formula; space group; case; experiment; method; remark; result
Ti4AgAl3; I4/mmm; constrained to the Sc4AgAl3 lattice; -; HSE06; -; theoretical energy band gap 0.00 eV
K2HgSiSe4; I-42m; +2.4% axial strain along [001] at fixed cross-section; -; PBEsol; -; "lowest Γ-point phonon frequency excluding acoustic modes (imaginary reported as negative) 38.08 cm⁻¹; ⟨ε∞⟩ 5.943; n_avg (long-wavelength limit, mean over directions) 2.438; signed birefringence (nε − nω) 0.513"
TaIr2Ni; P4/mmm; -; -; PBEsol; -; bulk modulus K 313 GPa
BeZnSTe; R3m; uniaxial strain ∥ [0001]: +0.8%; -; r2SCAN; -; ⟨ε⊥⟩ -0.216 %
Sc3Cu3SiGe2; P-62m; -; -; r2SCAN; doubtful; ρ(300 K) 40.3 μΩ cm
Na3LuCl6; R3; -; -; PBEsol; -; "elastic stiffness constant C13 16.38 GPa; elastic stiffness constant C33 31.64 GPa; elastic stiffness constant C44 10.36 GPa; ν (Hill average) 0.323; speed of sound (longitudinal, polycrystalline) 3.409 km/s; isotropic aggregate VS 1.744 km/s"
HfCuZn6; P4/mmm; -; -; HSE06; -; lowest Γ-point phonon frequency excluding acoustic modes (imaginary reported as negative) 54.43 cm⁻¹
Ba3P2O2Te6; P-3m1; -; -; PBEsol; -; bulk modulus K 26 GPa
dicobalt silicide; Fm-3m; under biaxial strain of +2% in the (001) plane; -; LDA; -; "density of states within about 0.2 eV of the Fermi energy 1.476 states/eV per atom; average electron speed at the Fermi level 2.944 10⁵ m/s; electron spin polarization in an energy window around EF -26.06 %; maximum local spin moment 0.208 μ_B; strain energy 8.560 meV atom⁻¹; direction-averaged in-plane stress σip (positive for tension) 5.950 GPa"
magnesium hafnate; R-3; -; -; PBEsol; doubtful; lattice thermal conductivity κL along c at 300 K 8.451 W/m·K
diboron triselenide; Cmc21; -; -; r2SCAN; without LO-TO splitting; highest Γ-point phonon frequency 626 cm⁻¹
LaZrCo2Si2; P-3m1; -; -; r2SCAN; -; lowest Γ-point phonon frequency excluding acoustic modes (imaginary reported as negative) 86.56 cm⁻¹
L12 Pt3Sn; -; under biaxial strain of +2% in the (001) plane; -; PBEsol; -; lowest Γ-point phonon frequency excluding acoustic modes (imaginary reported as negative) 73.46 cm⁻¹
Sc3As2S; Immm; at 10 GPa; -; LDA; -; density of states within about 0.2 eV of the Fermi energy 0.271 states/eV per atom
zinc telluride; P63mc; -; ZnTe (cubic, F-43m): band gap 2.26 eV (300 K); HSE06; -; theoretical minimum direct energy gap 2.171 eV
BaZn4La; F-43m; -; -; PBEsol; -; bulk modulus K 51 GPa